DFT results

Q: What does r2SCAN+rVV10 give for SnSe5 in C2/m?
A: The formation energy is -0.12 eV per atom.